{"formula": "Al2SeSCl2", "sg": "No. 2", "xc": "DFT-LDA", "E_f [eV per atom]": -1.35}
{"formula": "PtTeBr2", "sg": "No. 11", "xc": "r2SCAN+rVV10", "E_f [eV per atom]": -0.56}
{"formula": "indium gallium aluminum antimonide InGa2AlSb4", "sg": "No. 38", "xc": "SCAN", "remark": "doubtful: it includes the strain energy of another functional's geometry", "E_f [eV per atom]": -0.17}
{"formula": "strontium gold gallium silicide Sr4Au6GaSi", "sg": "No. 42", "xc": "SCAN", "remark": "doubtful: it includes the strain energy of another functional's geometry", "E_f [eV per atom]": -0.86}
{"formula": "tantalum niobium titanium carbide TaNb2TiC4", "sg": "No. 156", "xc": "r2SCAN meta-GGA", "E_f [eV per atom]": -0.33}
{"formula": "L10 TiGa", "sg": "No. 123", "xc": "HSE06 hybrid DFT", "E_f [eV per atom]": -0.53}
{"formula": "CsRb3S2", "sg": "P-4m2", "xc": "PET-OMat-S (machine-learned potential)", "E_f [eV per atom]": -1.01}
{"formula": "Sn2S3Se", "sg": "C2/m", "xc": "optB86b-vdW", "remark": "doubtful: it includes the strain energy of another functional's geometry", "E_f [eV per atom]": -0.50}
{"formula": "Ni-Au-In compound NiAu2In", "sg": "No. 123", "xc": "vdW-DF-C09", "E_f [eV per atom]": -0.05}
{"formula": "calcium platinum boride Ca2PtB", "sg": "No. 160", "xc": "SevenNet-l3i5 (machine-learned potential)", "E_f [eV per atom]": -0.56}
{"formula": "CdBe3STe3", "sg": "No. 160", "xc": "MS0", "E_f [eV per atom]": -0.49}
{"formula": "yttrium copper tin sulfide YCuSnS3", "sg": "No. 11", "xc": "r2SCAN meta-GGA", "E_f [eV per atom]": -1.24}